{"formula": "C14 HfAl2", "sg": "P63/mmc, #194", "case": "neutral Al on the Hf site, supercell of 36 atoms, under hafnium-rich conditions", "xc": "PBEsol", "energy of formation [eV]": 2.57}
{"formula": "ordered Hf0.5Ti0.5Si2", "sg": "F222, #22", "case": "neutral Si-site vacancy (10-fold site), relative to the pure elements, supercell of 36 atoms", "xc": "PBEsol", "energy of formation [eV]": 2.74}
{"formula": "Mo4Se7Te", "sg": "P3m1", "case": "neutral Te-on-Mo antisite (site 4 of 4), 48-atom cell, from the pure elements", "xc": "PBEsol", "remark": "doubtful: it includes the strain energy of another functional's geometry", "energy of formation [eV]": 5.19}
{"formula": "ordered Ta0.5Nb0.5C", "sg": "P-6m2, #187", "case": "neutral Nb on the Ta site, relative to the pure elements, supercell of 32 atoms", "xc": "LDA", "energy of formation [eV]": 0.02}
{"formula": "AlGaN2", "sg": "P3m1", "case": "neutral Al-on-Ga antisite (site 2 of 2), 32-atom cell, from the pure elements", "xc": "SevenNet-l3i5 (machine-learned potential)", "energy of formation [eV]": -1.91}
{"formula": "Ta2Si", "sg": "I4/mcm", "case": "neutral Si vacancy, 24-atom cell, Ta-rich", "xc": "PET-MAD-S 1.6 (machine-learned potential)", "energy of formation [eV]": 1.31}
{"formula": "ordered Ge0.5Si0.5C", "sg": "R3m, #160", "case": "neutral C on the Si site, relative to the pure elements, supercell of 28 atoms", "xc": "PET-OMat-S (machine-learned potential)", "energy of formation [eV]": 3.73}
{"formula": "Ga3Al3P2As4", "sg": "P3m1", "case": "neutral Ga vacancy (site 2 of 3), 36-atom cell, from the pure elements", "xc": "SCAN", "remark": "doubtful: it includes the strain energy of another functional's geometry", "energy of formation [eV]": 3.62}
{"formula": "In2GaSb3", "sg": "P3m1, #156", "case": "neutral Ga-site vacancy, biaxial ε_∥ = +2% in (0001) ({111} in cubic indices), 24 atoms/cell, μ_i from the pure elements", "xc": "LDA", "remark": "doubtful: it includes the strain energy of another functional's geometry", "energy of formation [eV]": 2.32}
{"formula": "ordered In0.2Al0.8P0.6As0.4", "sg": "R3m, #160", "case": "neutral As on the P site (next to 4 Al), relative to the pure elements, supercell of 40 atoms", "xc": "r²SCAN", "remark": "doubtful", "energy of formation [eV]": 0.18}
{"formula": "ordered Sn0.25Si0.75C", "sg": "P-43m, #215", "case": "neutral Sn-site vacancy, relative to the pure elements, supercell of 64 atoms", "xc": "LDA", "energy of formation [eV]": 5.71}
{"formula": "ordered Sn0.5Ge0.25Si0.25O2", "sg": "C2, #5", "case": "neutral Ge self-interstitial, relative to the pure elements, supercell of 24 atoms", "xc": "PBE+D3", "energy of formation [eV]": 0.70}
{"formula": "GaAl2PAs2", "sg": "P3m1", "case": "neutral Al-on-As antisite (next to 3 Al and 1 Ga), under +1.5% of biaxial strain in the (0001) plane (on the ordered crystal's own axes), 24-atom cell, from the pure elements", "xc": "r²SCAN", "remark": "doubtful: it includes the strain energy of another functional's geometry", "energy of formation [eV]": 3.45}
{"formula": "ZrN", "sg": "I4/mmm", "case": "neutral H interstitial, under +3% of biaxial strain in the (001) plane, 32-atom cell, Zr-rich", "xc": "PBE", "energy of formation [eV]": 1.23}
{"formula": "orthorhombic Ni2Si", "case": "neutral Ni-site vacancy (site 1 of 2), supercell of 24 atoms, under silicon-rich conditions", "xc": "PET-OMat-S (machine-learned potential)", "energy of formation [eV]": 0.53}
{"formula": "2H-WSe2", "sg": "P63/mmc", "case": "neutral Se vacancy, 24-atom cell, W-rich", "xc": "PBE+D3(BJ)", "energy of formation [eV]": 2.38}